First-principles data

Task: estimate the GGA-PBE result for CsCl-type RuSi [Pm-3m].
Answer: Poisson's ratio (Hill average) 0.314, longitudinal speed of sound in a polycrystal 6.889 km/s, transverse speed of sound in a polycrystal 3.587 km/s and elastic Debye temperature 511.7 K

Task: estimate the PBE+U result for Ca2ScMnO5 [Ima2].
Answer: magnetic moment 0.4 μB/atom

Task: estimate the PET-OMat-S (machine-learned potential) result for CdZnSe2 [P63mc] (+1.5% biaxial strain in the (0001) plane).
Answer: energy relative to the unstrained cell 3.336 meV/atom and mean in-plane stress, positive in tension 1.301 GPa

Q: What does WC give for Nb<sub>2</sub>Co<sub>2</sub>CuAg [Pmma] ([100]–[010] shear strain: +3%)?
A: The magnetic moment is 0.2 μB/atom.

Task: estimate the GGA-PBE result for vanadium pentoxide (V<sub>2</sub>O<sub>5</sub>) [I4/mmm] (lattice fixed to that of Ta<sub>2</sub>O<sub>5</sub>).
Answer: density of states within about 0.2 eV of the Fermi level 0.396 states/eV per atom

Task: estimate the r2SCAN+rVV10 result for Ni<sub>2</sub>AuAg [C2/m] (in the ferromagnetic phase).
Answer: density of states within about 0.4 eV of the Fermi level 0.904 states/eV per atom, spin polarisation near the Fermi level -65.14 % and largest spin moment on one atom 0.708 μB

Q: What does r²SCAN give for Al4SbAs3 [Pmm2] (remark: without LO-TO splitting)?
A: The highest zone-center phonon is 382 cm-1.

Q: What does r²SCAN give for Ta3NbP4 [P3m1]?
A: The volume is 20 Å³/atom.

Task: estimate the GGA-PBE result for a sheet of GeBi2Te4 (-1% uniaxial strain in its plane, at right angles to a shortest lattice vector).
Answer: energy relative to the unstrained cell 0.570 meV/atom and uniaxial stress, positive in tension -0.737 N/m

Task: estimate the LDA result for TaCoNiSi<sub>2</sub> [I-4m2].
Answer: density of states within about 0.2 eV of the Fermi level 0.649 states/eV per atom

Task: estimate the GGA-PBE result for ZrSiO4 [P2/c].
Answer: electron effective mass 1.68 m_e

Q: What does PBE+D3(BJ) give for GaAl<sub>2</sub>Sb<sub>3</sub> [P3m1]?
A: The volume is 29 Å³/atom.

Q: What does EAM (force field) give for CoPt<sub>2</sub>Fe [I-4m2]?
A: The lowest optical phonon at the zone centre (negative if imaginary) is 125.1 cm⁻¹.

Q: What does LAK give for TiTa<sub>2</sub>Nb<sub>3</sub>N<sub>6</sub> [Cm]?
A: The density of states within about 0.4 eV of the Fermi level is 0.323 states/eV per atom.

Q: What does EAM (force field) give for Ti2CoCu [P4/mmm] (-0.5% biaxial strain in the (100) plane)?
A: The volume is 14 Å³/atom.

Q: What does GGA-PBEsol give for K<sub>2</sub>TaBiO<sub>6</sub> [P4/mmm]?
A: The volume is 14 Å³/atom.

Q: What does WC give for InGaAsBi [Pmm2] (remark: doubtful: differences from other cells or methods may come from unequal k-meshes, smearings or other settings; without LO-TO splitting)?
A: The highest zone-center phonon is 211 cm-1.

Q: What does GGA-PBEsol give for Nb2TaVO8 [Cmm2] (remark: not the ground state)?
A: The magnetic moment is 0.3 μB/atom.

Task: estimate the GGA-PBEsol result for SnGeSi<sub>2</sub>O<sub>8</sub> [Cmmm] (P = 20 GPa).
Answer: electron effective mass 0.35 m_e

Q: What does r2SCAN+rVV10 give for Ga<sub>2</sub>NAs [P3m1] (lattice fixed to that of Ga<sub>2</sub>NP)?
A: The density of states within about 0.2 eV of the Fermi level is 0.062 states/eV per atom.

Task: estimate the GFN1-xTB (tight binding) result for GeSi5N8 [Pm] (+3.38% shear strain between [001] and [010]).
Answer: electron effective mass 0.89 m_e

Task: estimate the GGA-PBE result for AlB7N8 [Cm] (+3% biaxial strain in the (001) plane).
Answer: lattice constant a 11.88 Å, lattice constant b 2.707 Å, lattice constant c 8.802 Å, density 3.263 g/cm³, mean distance to the nearest neighbour 1.587 Å and shortest distance from Al to its first shell of neighbours 1.802 Å

Task: estimate the RPBE result for L12 LiAu<sub>3</sub> (lattice fixed to that of NiAu<sub>3</sub>) (remark: doubtful).
Answer: density of states within about 0.2 eV of the Fermi level 0.330 states/eV per atom and mean Fermi velocity 7.727 10⁵ m/s

Task: estimate the GGA-PBEsol result for Mg<sub>6</sub>ZnO<sub>7</sub> [R-3m] ((10-10) in-plane biaxial strain of -2.25%, no out-of-plane cell relaxation).
Answer: hole mass (harmonic mean over directions) 1.633 m_e, energy relative to the unstrained cell 13.50 meV/atom and mean in-plane stress, positive in tension -10.40 GPa

Task: estimate the PET-OMat-S (machine-learned potential) result for MnFePd<sub>6</sub> [P4/mmm] (under biaxial strain of +0.75% in the (001) plane).
Answer: energy relative to the unstrained cell 0.793 meV/atom and mean in-plane stress, positive in tension 1.113 GPa

Q: What does GFN1-xTB (tight binding) give for Mo3ReS8 [No. 25] (-0.5% uniaxial deformation along [001]) (remark: doubtful: it relaxed to a cell whose proportions differ from the given one's by over 8%)?
A: The density of states within about 0.4 eV of the Fermi level is 0.227 states/eV per atom, the energy relative to the unstrained cell is 0.171 meV/atom and the uniaxial stress, positive in tension is -0.520 GPa.

Q: What does Vashishta (force field) give for cubic indium phosphide [F-43m] (under biaxial strain of -1.5% in the (001) plane)?
A: The lowest optical phonon at the zone centre (negative if imaginary) is 329.5 cm⁻¹.

Q: What does r²SCAN give for WNbCN [Pm]?
A: The mean distance from the W site to its 4 nearest neighbours is 2.099 Å.

Experiment gives MgAg (Pm-3m) a C11 of 84 GPa (B2, single crystal, 298 K) and a C12 of 56 GPa (B2, single crystal, 298 K).
Task: estimate the GGA-PBEsol result for B2 MgAg.
Answer: density of states within about 0.2 eV of the Fermi level 0.279 states/eV per atom, mean Fermi velocity 12.71 10⁵ m/s, shear modulus (Hill average) 31.88 GPa, Young's modulus (Hill average) 83.53 GPa, elastic constant C11 91.17 GPa and elastic constant C12 64.39 GPa

Q: What does r²SCAN give for InGa<sub>2</sub>ScN<sub>4</sub> [P3m1] (-1% uniaxial strain parallel to [0001])?
A: The calculated band gap is 1.6 eV.

Q: What does GFN1-xTB (tight binding) give for Ru<sub>3</sub>IrO<sub>8</sub> [C2/m] (under biaxial strain of -0.75% in the (001) plane)?
A: The energy relative to the unstrained cell is 0.943 meV/atom and the mean in-plane stress, positive in tension is -1.813 GPa.

Q: What does GGA-PBEsol give for TaNbSi<sub>2</sub> [R-3m] (P = 8 GPa)?
A: The density of states within about 0.2 eV of the Fermi level is 0.616 states/eV per atom and the mean Fermi velocity is 5.162 10⁵ m/s.